crystal & space group & system & theory & remark & result & experimental value \\
\hline
K2PdSe2 & Cmc21 & - & PET-OMat-S (machine-learned potential) & without LO-TO splitting & highest zone-center phonon 227 cm⁻¹ & - \\
Ti$_{6}$SiC$_{2}$F$_{6}$ & P$\bar{3}$1m & - & r2SCAN+rVV10 & - & volume 12 Å³ per atom & - \\
Ba$_{3}$SnO$_{5}$ & P$\bar{4}$3m & - & r2SCAN & - & calculated smallest direct gap 1.691 eV & - \\
Co$_{3}$Ni$_{7}$ & Amm2 & uniaxially strained by +2% along [100], zero transverse strain & rMS-RPBEl & - & magnetic moment 1.0 μB per atom & - \\
PtZn$_{2}$Al & P6$_{3}$/mmc & - & PET-OMat-S (machine-learned potential) & - & formation energy -0.5 eV per atom & - \\
VGaF$_{3}$ & Pm$\bar{3}$m & +1% equibiaxial strain in (001) & r2SCAN0 & - & largest spin moment on one atom 2.432 μB; energy relative to the unstrained cell 1.643 meV/atom; mean in-plane stress, positive in tension 1.838 GPa & - \\
Li$_{2}$Sn$_{2}$Te$_{3}$ & P2$_{1}$/c & - & PBEsol & - & volume 28 Å³ per atom & - \\
Be$_{4}$CdSe$_{5}$ & P3m1 & - & HSE06 & - & calculated smallest direct gap 1.820 eV; hole mass (harmonic mean over directions) 0.560 m_e & - \\
NiAs-type nickel(II) selenide & - & - & RPA@PBEsol & doubtful: it includes the strain energy of another functional's geometry & formation energy -0.2 eV per atom & NiSe (phase not stated): formation enthalpy -74.9 kJ/mol (298 K) \\
Cu2HgTiS4 & I-42m & +1.5% uniaxial strain along [100] & HSE06 & - & calculated smallest direct gap 1.472 eV; energy relative to the unstrained cell 0.435 meV/atom; uniaxial stress, positive in tension 0.591 GPa & - \\
IrGa & Pnma & - & SCAN & - & calculated band gap 0.0 eV & - \\
Mn$_{2}$Co$_{4}$SiGe & P4/mmm & +1% equibiaxial strain in (001) & MACE-MPA-0 (machine-learned potential) & - & volume 11 Å³ per atom & - \\
Co$_{3}$Ni & P6$_{3}$/mmc & - & AM05 & - & formation energy 0.0 eV per atom & - \\
Mg$_{2}$CuAlS$_{4}$ & I$\bar{4}$2m & - & PBEsol & - & volume 20 Å³ per atom & - \\
Hg2Zn3Se2STe2 & P1 & Cm order with 54% unlike pairs & r2SCAN & doubtful: it includes the strain energy of another functional's geometry & energy relative to the Cm order with 46% unlike pairs 0.892 meV/atom & - \\
InSbS$_{3}$ & Cmc2$_{1}$ & - & r2SCAN+D3(BJ) & - & calculated band gap 0.8 eV & - \\